Calculated properties

Formula	Symmetry	Method	Magnetization M [μB/atom]
KAsF6	R-3m	GGA-PBE	0.00
ScFeO3	R3m	HSE	0.00
Eu7O7Br4	R3m	GGA-PBE	1.06
PdSi2O6	C2/m	r2SCAN+rVV10	0.00
MnLiP	Pnma	HSE	0.00
FeScC	P42/mmc	r²SCAN	0.00
InMnY2O6	Pmc21	r2SCAN+U	0.00
AlKTe2	I-4m2	HSEsol	0.00